Calculated properties

Task: estimate the DFT-r2SCAN result for a neutral In vacancy defect (Vac_In) in In4Pt2Th5 [Pbam].
Answer: net magnetic moment of the vacancy supercell relative to the pristine supercell -0.03 μB

Q: What does r²SCAN+rVV10 give for RbAu [Pm-3m]?
A: The density ρ is 7.16 g cm⁻³, the E_hull (compound itself excluded from the hull) is 18 meV per atom and the cohesive energy of the solid is 2.55 eV per atom.
Measurements on it find a density of 6.78 g/cm³ (CsCl type).

Q: What does DFT-HSE06 give for Mn11ScGe11O33(BO3) [P1]?
A: The calculated band gap is 2.85 eV.

Q: What does r²SCAN+rVV10 give for ordered BeTe0.25Se0.75 [Pmm2]?
A: The B0 is 75 GPa.

Q: What does r²SCAN+rVV10 give for Ca2BiBr [I41/amd]?
A: The net magnetization is 0.00 μB/atom.

Task: estimate the DFT-HSE06 result for AgRbTe [Pmma].
Answer: calculated minimum direct energy gap 2.02 eV and bandgap calculated with spin–orbit coupling (SOC) 1.97 eV

Task: estimate the r²SCAN+rVV10 result for the (001) facet of Cl4Cs2Ge [Pnma].
Answer: surface energy σ 0.19 J m⁻²

Q: What does DFT-r2SCAN give for the (11-23) surface of Zr2BeAl3 [R-3m]?
A: The surface energy σ is 1.91 J m⁻².

Task: estimate the r²SCAN+rVV10 result for Bi2Te4Tl [R-3m].
Answer: net magnetization 0.00 μB/atom

Task: estimate the PET-OMat corrected by r²SCAN+U, by classical dynamics result for infinite-layer BaCuO2 (element: O, temperature: 1200, vacancies: 2).
Answer: log₁₀ D*(O) (value or upper bound, 1200 K, 2% O vacancies, MD with a DFT-corrected MLIP) -5.57 cm²/s and logarithm of the oxygen ion conductivity (or its upper limit) at 1200 K with 2% vacancies on the oxygen sublattice 0.06 log₁₀ of S/cm

Q: What does r²SCAN+rVV10 give for Cs3Na2P3Sn [Cmce]?
A: The elastic shear modulus is 13 GPa and the elastic modulus (E) is 33 GPa.

Task: estimate the DFT-r2SCAN result for the (010) facet of As9Bi7O24 [P1].
Answer: surface energy σ 0.12 J m⁻²